We ran Band-to-band tunnelling model with HSE06 gap and PBE momentum matrix elements on a 30 µm 4H-GaN drift layer doped at 2×10¹⁵ cm⁻³ and found that its base-10 logarithm of the tunnel current density at breakdown is -17.9 A/cm². We ran DFT-PBE on ThSi2 (space group P6/mmm) and found that its theoretical density is 7.79 g/cm3, its formation energy with respect to competing phases is -125 meV atom⁻¹, its cohesive energy (E_coh) is 5.75 eV per atom and its DOS at E_F is 0.48 per eV per atom. When it is measured, the density is 7.828 g/cm³ (hexagonal, X-ray). When BCl2NSr (space group P3m1) is calculated with r2SCAN+rVV10, the heat of formation is -2.27 eV per atom. When I2Mg3Te2 (space group P-4m2) is calculated with r2SCAN+rVV10, the theoretical density is 3.77 g/cm3, the formation energy with respect to competing phases is 33 meV atom⁻¹ and the cohesive energy (E_coh) is 2.99 eV per atom. We ran VASP (PBE) on TiN/HfO2 (1.8 nm)/SiO2 (0.4 nm) gate stack with 3 N in the oxygen plane and 1 Pt plus 3 Ru in the contact plane and found that its Vth is 0.381 V, its decimal logarithm of the gate-oxide leakage current density is -2.44 A/cm², its channel sheet density N_s is 6.39 10¹²/cm² and its gate effective work function is 4.57 eV. We ran our DFT code (PBEsol) on HfO2: monoclinic HfO2 with 1 Al and 1 N added, and 1 Hf and 2 O removed, in charge state −2, structure 9db494 and found that its energy change from the start is -0.30 eV. When HfPbS3 (space group Pnma) is calculated with DFT-r2SCAN, the theoretical E_g is 1.73 eV. We ran the study of doping limits (r2SCAN+rVV10, against HSE06's band edges) on antiperovskite Ca3NSb and found that its lowest Fermi level attainable by p-type doping, referenced to the VBM is -0.52 eV and its CBM energy minus n-type Fermi-level pinning energy is -1.07 eV. We ran VASP (PBEsol with hybrid band edges) on ZnO, doped with 10^17.8 cm⁻³ Li, grown at 1050 °C with anion share 0.97 and 10^0 bar of hydrogen, annealed at 1000 °C (remark: hydrogen from H2 or its compound with the anion, whichever gives it the lower chemical potential) and found that its acceptor energy level is 0.400 eV. When F5LiMg2 (space group P21/m) is calculated with DFT-r2SCAN, the theoretical E_g is 7.94 eV. When CPbZr2 MAX phase is calculated with DFT-r2SCAN, the theoretical E_g is 0.00 eV. When the (10-11) surface of BIr (space group P63/mmc) is calculated with DFT-PBE, the electron work function is 5.26 eV.